Simulation summary

When Ti substituting for Al at the Σ3 (112)[1-10] symmetric tilt grain boundary in CsCl-type NiAl (2.49 solute atoms per nm²) is calculated with r²SCAN, the shortest Ti-Ni distance is 2.44 Å, the shortest Ti-Al distance is 2.85 Å and the expansion normal to the boundary, relative to the clean one is 0.03 Å.